| Compound | Space group | System | Method | Remark | Result |
|---|---|---|---|---|---|
| Y2AuAg3 | P4mm | (110) surface, 7.8 Å film | r²SCAN | - | work function Φ 3.6 eV |
| Fe4CoPdNi2 | I4mm | - | LDA | - | near-Fermi-level density of states (DOS, window half-width ≈ 0.2 eV) 0.852 states/eV per atom; spin polarization near the Fermi level -41.70 %; maximum local spin moment 2.639 Bohr magnetons |
| ScPdIn2(001) surface | Cmcm | 10.9 Å film | MACE-MPA-0 (machine-learned potential) | - | surface energy 1.0 J/m² |
| tin(IV) oxide (SnO2) | P-3m1 | freestanding sheet, 2 layers | CHGNet 0.3.0+D3(BJ) (machine-learned potential) | - | cleavage energy E_cl 0.4 J/m² |
| Eu2CoRu3Si4 | C222 | - | PBEsol | - | atomic volume 16 Å³ per atom |
| ScNbFeSiGe | Cm | - | HISS+SOC | doubtful: it includes the strain energy of another functional's geometry | alloy formation enthalpy from the C2/m parent compounds ScNbFeSi2 and ScNbFeGe2 4.525 meV atom⁻¹ |
| FeNi5 | P4/mmm | - | EAM (force field) | - | polycrystalline shear modulus in the Voigt-Reuss-Hill approximation 109.4 GPa; Young's modulus (Voigt–Reuss–Hill average) 281.2 GPa; single-crystal elastic constant C11 376.1 GPa; single-crystal elastic constant C12 79.45 GPa; single-crystal elastic constant C13 189.4 GPa; single-crystal elastic constant C33 300.8 GPa |
| Ti2Sn3S6Se4 | P-1 | substitutional Cl on the S site (next to 1 Ti), 1 in 12 | BEEF-vdW | - | near-Fermi-level density of states (DOS, window half-width ≈ 0.4 eV) 0.168 states/eV per atom |
| In4GaP5 | I-4 | - | optPBE-vdW | - | CBM effective mass 0.06 m0 |
| Rb2NaIrBr6 | P-3m1 | - | r²SCAN | - | m_h* (harmonic average over directions) 2.664 m0 |
| Ca2PdZn4Si3 | P-4m2 | - | HSE06 | - | near-Fermi-level density of states (DOS, window half-width ≈ 0.4 eV) 0.261 states/eV per atom |
| Ba2AuCuAs2 | P-6m2 | (11-20) surface, 6.6 Å film | PBEsol | - | electron affinity 3.5 eV |
| TiNbMoGa | P4mm | neutral Nb-on-Ti antisite defect, 32-atom cell, from the pure elements | r²SCAN | - | formation energy E_f 0.5 eV |
| Sn7Ge4Si | P3m1 | neutral Ge self-interstitial, 36-atom cell | HSE06 | - | near-Fermi-level density of states (DOS, window half-width ≈ 0.4 eV) 0.165 states/eV per atom |
| Co5NiGa6 | Cmmm | - | PBEsol | - | ΔH_f -0.3 eV atom⁻¹ |
| CoVO4 | Cmcm | substitutional As on the O site (2-fold site), 1 in 24 | optPBE-vdW | - | calculated largest energy gap near the Fermi level 0.268 eV; calculated E_gap (HOMO-LUMO) 0.268 eV |
| hexagonal YH3O3 | P6_3/m | substitutional Ba on the Y site, 1 in 4 | mBJ | - | calculated largest energy gap near the Fermi level 6.168 eV; calculated E_gap (HOMO-LUMO) 0.000 eV |
| ZrNi5B2 | Immm | - | PBEsol | - | bulk modulus B_0 242 GPa |
| BaHfP2(11-20) surface | R-3m | 9.7 Å film | r²SCAN | - | work function Φ 3.3 eV |
| V2ZnN | R-3m | neutral missing N atom, 28-atom cell | WC | - | near-Fermi-level density of states (DOS, window half-width ≈ 0.4 eV) 0.689 states/eV per atom |
| barium cadmium diphosphate (BaCdP2O7) | P-1 | neutral P-on-Cd antisite defect, 44-atom cell | LDA | doubtful | calculated largest energy gap near the Fermi level 2.306 eV |
| BiAlTe3(010) surface | P2_1/m | 16.6 Å film | LDA | - | ionisation energy 5.3 eV |
| Ti2VSe6 | C2/m | - | HSE06+D3(BJ) | doubtful: it includes the strain energy of another functional's geometry | ΔH_f -1.1 eV atom⁻¹ |
| NiPtLi12 | P2/m | - | PBEsol | - | ρ 2.564 g cm⁻³; ⟨d_NN⟩ 2.519 Å; lattice parameter a 6.981 Å; length of lattice vector b 4.416 Å; length of lattice vector c 7.618 Å; angle β between the conventional lattice vectors a and c 111.6 deg |